Computed values

At the r²SCAN level, Sr3MgO [Pm-3m] shows a crystal density of 3.37 g/cc, an E_hull (compound itself excluded from the hull) of 70 meV per atom, a cohesive energy of the solid of 3.14 eV/atom and a total density of states (TDOS) at EF of 0.72 per eV per atom.
According to r2SCAN+rVV10, I41/amd Sn(110) on P63/m Nb3Se4(10-10) has a work of separation W_sep of 1.24 J/m2, a smallest cross-interface atomic separation of 2.80 Å and a contact potential Vc of 0.868 eV.
According to r2SCAN+rVV10 with HSE06 band edges, Fm-3m Na2Te(110) on Pnma CaTiO3(010) has a valence-band offset (film minus the substrate) of 2.44 eV and a conduction-band offset (film minus the substrate) of 1.23 eV.
At the r2SCAN+rVV10 level, P63/mmc Pt2Si3(0001) on Ia-3 Lu2O3(110) shows a smallest cross-interface atomic separation of 1.69 Å and an interface dipole Δ of 2.48 eV.
According to r2SCAN+rVV10 with HSE06 band edges, InSb (110) (F-43m) contacted by DyH2 (111) (Fm-3m) (remark: this method failed a lab check: a barrier's change between two metals on one substrate; 4f levels left out) has an electron Schottky barrier of -0.275 eV and a hole Schottky barrier of 0.364 eV.
According to r2SCAN+rVV10, Ta (110) (Im-3m)/NdRhO3 (001) (Pnma) has a smallest cross-interface atomic separation of 2.05 Å and an interface dipole Δ of 0.253 eV.
According to r2SCAN+rVV10 with HSE06 band edges, GaN (111)A (F-43m)/WSe2 (0001) (P63/mmc) has a valence-band offset (film minus the substrate) of -0.343 eV and a conduction-band offset (film minus the substrate) of 1.24 eV.
At the r2SCAN+rVV10 level, W (110) on a ZnGa2O4 (001) substrate (remark: this method failed a lab check: a work of adhesion's change between two substrates) shows a work of separation W_sep of 1.59 J/m2, a Wad (capped at 2γ_metal) of 1.59 J/m2 and an equilibrium contact angle of 126 degrees.
According to r2SCAN+rVV10, Fm-3m Rb2S(111) on Fd-3m Si(110), fit 2 has a work of separation W_sep of 0.277 J/m2, a smallest cross-interface atomic separation of 3.48 Å and an interface dipole Δ of -2.09 eV.
According to r2SCAN+rVV10 with HSE06 band edges, TbVO4 (100) (I41/amd)/ZrO2 (101) (P42/nmc) (remark: 4f levels left out) has a valence-band offset (film minus the substrate) of 0.0921 eV and a conduction-band offset (film minus the substrate) of -1.14 eV.
At the r2SCAN+rVV10 level, P6/mmm MgB2(10-10) on P63mc InN(0001)A shows a smallest cross-interface atomic separation of 1.49 Å and an interface dipole Δ of -0.593 eV.
According to HSE06 + spin-orbit coupling, the GaAsSb (Sb content 37.5%)/Cd0.5Mg0.5S0.3125Se0.6875 interface grown on Hg0.1875Cd0.8125S(110) has a valence-band offset (first layer minus the second layer) of 1.73 eV, a calculated Eg(first layer) of 0.630 eV and a calculated Eg(second layer) of 2.49 eV.
At the r2SCAN+rVV10 with HSE06 band edges level, HfS2/MoTeS bilayer shows a conduction-band offset (top layer minus the bottom layer) of -0.111 eV.
According to HSE06 + spin-orbit coupling, the AlPSb (Sb content 18.75%)/AlP interface grown on AlP0.8125Sb0.1875(110) has a conduction-band offset (second layer minus the first layer) of -0.0147 eV, a valence-band offset (first layer minus the second layer) of 0.522 eV, a calculated Eg(first layer) of 1.60 eV and a calculated Eg(second layer) of 2.11 eV.
According to HSE06 + spin-orbit coupling, AlSb/Al0.125Ga0.875Sb on GaSb(001) has a conduction-band offset (second layer minus the first layer) of -0.352 eV, a valence-band offset (first layer minus the second layer) of -0.387 eV, a calculated Eg(first layer) of 1.46 eV and a calculated Eg(second layer) of 0.716 eV.
According to r2SCAN+rVV10, F-43m SiGe(110) on F-43m InAs(110) has a work of separation W_sep of 1.29 J/m2 and a smallest cross-interface atomic separation of 2.36 Å.
According to r2SCAN+rVV10, ZrB2 (0001) (P6/mmm)/TiSe2 (0001) (P-3m1), fit 2 has a work of separation W_sep of 2.53 J/m2, a smallest cross-interface atomic separation of 2.59 Å and a contact potential Vc of -0.773 eV.
According to r2SCAN+rVV10, the Sb (0001)/1L-phosphorene junction has a work per unit area to rigidly separate the interface of 0.310 J/m2, a vertical distance between the monolayer and the surface of 3.36 Å, a work function Φ of the contact of 4.31 eV and a vacuum level with the sheet relative to that without it of 0.220 eV.
According to a dielectric-dependent hybrid + spin-orbit coupling, the BaGeO3/KNbO3 interface grown on KNbO3(001) has a valence-band offset (first layer minus the second layer) of 0.147 eV, a calculated Eg(first layer) of 1.70 eV and a calculated Eg(second layer) of 2.89 eV.
According to r2SCAN+rVV10 with HSE06 band edges, Bi2MoO6 (120) (Pca21)/Ta2O5 (100) (C2/c) has a valence-band offset (film minus the substrate) of 0.592 eV and a conduction-band offset (film minus the substrate) of -1.05 eV.
According to r2SCAN+rVV10, Ta(110) on YF3(111) (β-YF3 structure) has an interface distance d_int of 2.11 Å.
At the r2SCAN+rVV10 level, Ba4As2O (001) (I4/mmm)/CsCuO (100) (Cmcm) shows a work of separation W_sep of 0.577 J/m2, a smallest cross-interface atomic separation of 2.38 Å and an interface dipole Δ of 1.15 eV.
At the r2SCAN+rVV10 level, GaSe/Mo0.25W0.75Se2 bilayer shows an Eb of 14.6 meV Å⁻², a vertical distance between the layers of 3.53 Å and an interface dipole Δ of -0.0304 eV.
According to r2SCAN+rVV10, Mo2N (001) (I41/amd)/TmNiSb (100) (F-43m), fit 3 (remark: this method failed a lab check: work of separation) has a work of separation W_sep of 3.09 J/m2.